Simulation summary

Crystal  Symmetry  Case  Functional  Remark  Result
Cd(HO2)(H2O)5⁺ (aq)  -  octahedral, singlet, ligand bound by 1 O, protonated at O; ligand, in any protonation state: peroxide  ωB97M-V/SMD//B3LYP-D4 with 12 explicit outer waters  -  summed IAO partial charge of the outer waters 0.32 e
C DB backed by three Si atoms near the 4H-SiC(1-100)/SiO2 interface  -  interface 2, depth 1.4 Å on the 4H-SiC side  TASK  one site in one model; the same calculation in HSE06 failed its lab check  effective correlation energy U for defect charge q = 0 1.69 eV
monoclinic HfO2  P21/c  Ti on Hf's site next to interstitial H, charge 0, spin 1/2, about C1 symmetry, nucleus: Ti with 7 O at 2.08 to 2.20 Å and 1 H at 2.20 Å, part of the defect and with the most spin  r2SCAN on HSE06 geometries  transition-metal guests' couplings missed their lab check; the orbital term is left out, and may be large; in a test radical the isotropic part was over 25% off the all-electron value  axial component of the ⁴⁷Ti hyperfine tensor, (A∥ − a_iso)/2 16.1 MHz
ZrO2 (Pca2₁) doped with Ti at 12.5% of the cation sublattice  -  (111) film, equibiaxial strain 0%, one SQS realization, cell contents Zr28Ti4O64  r2SCAN+rVV10  -  mean Born effective charge on Ti atoms 5.35 e; mean Born effective charge on Zr atoms 5.42 e; mean Born effective charge on O atoms -2.70 e
VHfP  #62  at the r2SCAN equilibrium geometry, lattice constants ordered b < a < c  PBEsol + Boltzmann transport with a constant mean free path  the same calculation in r2SCAN missed its lab check  apparent carrier conc. n_Hall at 295 K (from magnitude of avg. RH) 5.72 ×10²² cm⁻³; Hall-effect mobility at 295 K per nm of carrier mean free path 0.557 cm²/(V s)
pristine Mo(110)  -  Mo(CO)6 adsorbed on a full inhibitor layer of butanethiol (bound by BuSH → C4H9S* + ½ H2; 5.9 per nm²), cell footprint 1.54 nm², gas pressure set to 10 Pa  transition-state theory on rev-vdW-DF2//r2SCAN+rVV10  not checked against measurements; with estimated vibrations  lg θeq for molecular adsorption at 250 °C, with no reactions considered -10.4
low-density non-crystalline InGaZnO4 (mass density 4.75 g/cm³)  -  O atom (bonded to 1 Ga and 2 Zn; 3.79 Å from the defect) at interstitial H (charge +1; as a hydroxyl; nearest metals Zn at 2.4 Å, In at 2.5 Å, Zn at 2.8 Å, Zn at 2.9 Å and Ga at 3.2 Å)  LAK on r2SCAN geometries  such values missed their lab check; a learned potential made the glass; includes a lasting rearrangement of the glass; the sign means little, as η is near 1  ¹⁷O C_Q 3.68 MHz
native-oxide model for ruthenium consisting of a disordered RuO2 layer on Ru(0001) with 3.8 OH per square nanometre  -  tetrakis(dimethylamido)hafnium adsorbed on a full inhibitor layer of acetic acid (bound by AcOH + OH* → C2H3O2* + H2O; 3.8 per nm²), cell footprint 1.57 nm², gas pressure set to 10 Pa  transition-state theory on optB88-vdW//r2SCAN+rVV10  not checked against measurements; its electronic state is in doubt; one patch of a glass that a learned potential made; with estimated vibrations  lg θeq for molecular adsorption at 250 °C, with no reactions considered -5.1
(0001) surface of β-Si3N4 covered with 6.0 F/nm² and 6.0 NH/nm²  -  etch step (*N)SiF3 + CHF3(g) → *N(CHF2) + SiF4(g) (CHF3 breaking the last Si-N back bond; once the site has reacted with 2 HF), 1.50 nm² surface cell  ωB97M-V//r2SCAN+rVV10  not checked against measurements; a better way to the gas may need less  E_des of the gaseous product 0.33 eV
Be2Re  #194  (11-20) surface orientation, [0001] transport direction, no grain boundaries, purely diffuse surface scattering  r2SCAN + a Boltzmann size-effect model  not checked against measurements; its bulk resistivity comes from a calculation that missed its lab check  ρ_film (5 nm, 295 K) 17.3 μΩ-cm; ρ_film (10 nm, 295 K) 14.4 μΩ-cm; ρ_film (20 nm, 295 K) 12.9 μΩ-cm
β-gallia  #12  phosphorus on the oxygen site, charge +2, spin 1/2, on the O site with 3 Ga at a mean 1.91 Å, about C1 symmetry, nucleus: O with 4 Ga at 1.89 to 2.14 Å, 3.03 Å from the atom with the most spin  HSE06  this charge is never the stable one  ¹⁷O principal hyperfine coupling constant (smallest in magnitude) -12.2 MHz; oxygen-17 hyperfine interaction tensor eigenvalue with the middle absolute value -12.4 MHz; principal component of A(¹⁷O) with the largest absolute value -32.6 MHz; core contribution to the ¹⁷O Fermi contact term 5.30 MHz
pristine Cu(111)  -  HfCl4 adsorbed on a full inhibitor layer of ethanol (bound by EtOH → C2H5O* + ½ H2; 4.7 per nm²), less one molecule per cell,, 1.48 nm² supercell  r2SCAN+rVV10  includes a rearrangement of the surface; the inhibitors move aside, over an unknown barrier  d_min(Cl_molecule–Cu_surface) 2.37 angstrom; d_min(Hf_molecule–Cu_surface) 2.85 angstrom; shortest distance from the molecule's Hf to an inhibitor's O 1.89 angstrom; vertical distance of the precursor's Hf above the undisturbed layer's highest heavy atom -0.5 angstrom; total Bader charge of the adsorbed molecule -0.17 e